Simulation summary

* a-SiBCaOx (Si:B:Ca = 41:34:25): r2SCAN+rVV10 (remark: a learned potential made the glass) mean bond length 1.846 Å, formation energy -2.93 eV/atom
* a-SiKBOx (Si:K:B = 57:30:13): r2SCAN+rVV10 (remark: a learned potential made the glass) mean bond length 2.130 Å, formation energy -2.78 eV/atom